First-principles data

We ran SCAN on a Te-on-As substitution (8-fold site) in RbZn4As3 (P4/mmm, #123) (1 out of 12) and found that its calculated ε(lowest unoccupied) − ε(highest occupied) is 0.000 eV.

We ran HSE06@PBE on a neutral H interstitial in SnSiO4 (C2221, #20) (calculated in a cell of 24 atoms) and found that its calculated ε(lowest unoccupied) − ε(highest occupied) is 1.282 eV, its cell spin magnetic moment is 1 μ_B and its largest atomic spin magnetic moment is 0.258 μ_B.

We ran DFT (PBEsol) on a Bi-on-Hg substitution (site 1 of 2) in CdHg2Se3 (P3m1, #156) (1 out of 8) and found that its calculated ε(lowest unoccupied) − ε(highest occupied) is 0.000 eV.

When an I-on-Te substitution (next to 1 Cd and 3 Hg) in HgCd2STe2 (P3m1, #156) (1 out of 8) is calculated with DFT-LDA, the calculated ε(lowest unoccupied) − ε(highest occupied) is 0.000 eV.

When Fe substituting for Ge in rutile GeO2 (P42/mnm) (25% Fe) is calculated with DFT (PBE), the calculated ε(lowest unoccupied) − ε(highest occupied) is 0.053 eV.

We ran r²SCAN0 on a Ga-on-Mg substitution (next to 1 Se and 3 Te) in CdMg3SeTe3 (Pmm2, #25) (1 out of 12) (remark: doubtful: the step to a band edge, which was taken from another method's bands, may not hold here) and found that its calculated ε(lowest unoccupied) − ε(highest occupied) is 0.874 eV.

We ran HSE06 hybrid DFT on InAlO2 (P63/mmc, #194) and found that its calculated ε(lowest unoccupied) − ε(highest occupied) is 0.073 eV.

We ran rev-vdW-DF2 on a Si-on-B substitution (site 1 of 2) in BN (P-6m2, #187) (1 out of 18) and found that its calculated ε(lowest unoccupied) − ε(highest occupied) is 1.145 eV.